First-principles data

When Al(CH3CH(CH2)CH3)2(N(CH3)2) adsorbed on Al/Sc-terminated Al3Sc(111) is calculated with rev-vdW-DF2 (remark: this method missed its lab check on binding energies), the harmonic free energy of adsorption at 10 Pa (200 °C) is -0.46 eV, the harmonic free energy of adsorption at 10 Pa (300 °C) is -0.14 eV and the harmonic free energy of adsorption at 10 Pa (400 °C) is 0.18 eV.
We ran ωB97X-D3(BJ) on gaseous IrO2H⁺ (doublet, cation of: hydridodioxoiridium) and found that its zero-point energy is 0.364 eV.
We ran HSE06 at r2SCAN's lattice on a complex of substitutional Zr on the Hf site and substitutional C on the O site in monoclinic HfO2 (charge +3, at a 3-fold site of O, C1 symmetry, local vibrational mode: the 2nd highest of 2, mainly a stretch of O-C) (remark: its lab check passed, but had no case like this) and found that its harmonic wavenumber is 1001 cm-1.
We ran HSE06 on r2SCAN+rVV10 geometries on gadolinium-doped tetragonal ZrO2 (space group P42/nmc) with Gd on 6.25% of its cation sites and compensating vacancies on 1.56% of its O sites (εxx = εyy = +3% referred to the polar phase's (001) plane, this phase's own lowest-energy orientation, one SQS realization, Zr30Gd2O63) (remark: the same calculation in r2SCAN+rVV10 missed its lab check; the tetragonal cell is distorted, and is tetragonal only on average) and found that its energy relative to the polar Pca21 film is -29.7 meV per formula unit.